Calculated properties

We ran r2SCAN+rVV10 on ThCr2Si2-type BaPd$_{2}$As$_{2}$ in #139 and found that its ΔE$_{f}$ is -0.8 eV atom⁻¹.
We ran r2SCAN+D4 on rock-salt strontium sulfide in #225 and found that its ΔE$_{f}$ is -2.5 eV atom⁻¹. When it is measured, the formation enthalpy is -472.4 kJ/mol (298 K).
We ran r2SCAN+rVV10 on orthorhombic Ba$_{2}$BiFeS$_{5}$ in #62 and found that its ΔE$_{f}$ is -1.5 eV atom⁻¹.
When tetragonal MnNi in #123 is calculated with GGA-PBE, the ΔE$_{f}$ is -0.2 eV atom⁻¹.
We ran GGA-PBEsol on tetragonal CeCoIn$_{5}$ in #123 and found that its ΔE$_{f}$ is -0.3 eV atom⁻¹.
We ran rVV10 on LiTi$_{2}$O$_{4}$ spinel and found that its ΔE$_{f}$ is -3.0 eV atom⁻¹.
When 1T-chromium ditelluride in #164 is calculated with DFT-LDA, the ΔE$_{f}$ is -0.1 eV atom⁻¹.
When orthorhombic BaYb$_{2}$CuO$_{5}$ in #62 is calculated with GGA-PBE, the ΔE$_{f}$ is -2.4 eV atom⁻¹.